{"compound": "CaAg2Sn", "space_group": "Pmmn", "system": "(100) surface, 12.2 Å film", "method": "PBEsol", "density of states within about 0.2 eV of the Fermi level [states/eV per atom]": 0.369}
{"compound": "Sr3La3ScSe8", "space_group": "R-3m", "system": "neutral Se vacancy (6-fold site), 30-atom cell, from the pure elements", "method": "PET-OMat-S (machine-learned potential)", "defect formation energy [eV]": 4.83}
{"compound": "Fr3Cu3As2", "space_group": "R-3m", "system": "Sb_As defect, 1 in 8", "method": "r²SCAN", "lattice constant a [Å]": 6.499, "lattice constant c [Å]": 21.46, "mean distance from the doped site to its 3 nearest neighbours [Å]": 2.526, "change in volume per atom [%]": 1.713}
{"compound": "ordered Sb2Se1.5Te1.5", "system": "sheet", "method": "r²SCAN", "lattice constant a [Å]": 4.165, "lattice constant b [Å]": 7.212, "height between the outermost atoms [Å]": 7.151}
{"compound": "CaRu4Sn6(001) surface", "space_group": "I-42m", "system": "4.9 Å film", "method": "HSE06", "theoretical band gap [eV]": 0.00}
{"compound": "ScPd2Sn(10-10) surface", "space_group": "P6_3/mmc", "system": "7.7 Å film", "method": "r2SCAN+SOC", "density of states within about 0.2 eV of the Fermi level [states/eV per atom]": 0.682}
{"compound": "BaZnGe", "space_group": "P6_3/mmc", "method": "r²SCAN", "density of states within about 0.2 eV of the Fermi level [states/eV per atom]": 0.192}
{"compound": "ZrN", "space_group": "I4/mmm", "system": "neutral V_Zr defect, under +1.6% of biaxial strain in the (001) plane, 32-atom cell", "method": "PBEsol", "density of states within about 0.4 eV of the Fermi level [states/eV per atom]": 0.327}
{"compound": "CsGeBiBr6", "space_group": "P312", "system": "Se_Br defect, 1 in 18", "method": "LDA", "remark": "doubtful: it includes the strain energy of another functional's geometry", "substitution energy [eV]": 2.06}
{"compound": "Mg2PtPd", "space_group": "Cmmm", "system": "neutral Mg vacancy, 32-atom cell, from the pure elements", "method": "PET-OMat-S (machine-learned potential)", "defect formation energy [eV]": 2.30}
{"compound": "Hf6O", "space_group": "C2/m", "system": "P_O defect, 1 in 4", "method": "r2SCAN+rVV10", "density of states within about 0.4 eV of the Fermi level [states/eV per atom]": 0.586}
{"compound": "MoAl2Cu3", "space_group": "C2", "method": "HISS", "volume [Å³/atom]": 13.5}
{"compound": "Pb7S3Se4", "space_group": "C2/m", "system": "neutral V_Pb defect (next to 2 S and 4 Se), 28-atom cell, from the pure elements", "method": "LDA", "defect formation energy [eV]": 2.02}
{"compound": "CaF2-type PtAl2", "system": "Sb_Al defect, 1 in 16", "method": "r2SCAN+SOC", "substitution energy [eV]": 1.05}
{"compound": "Pd4Ag5Sn3", "space_group": "P3m1", "system": "Cd_Ag defect (site 2 of 5), 1 in 20", "method": "HSE06", "remark": "doubtful", "substitution energy [eV]": -0.12}
{"compound": "Ir7Cu", "space_group": "Fm-3m", "method": "r2SCAN+SOC", "density of states within about 0.4 eV of the Fermi level [states/eV per atom]": 1.114}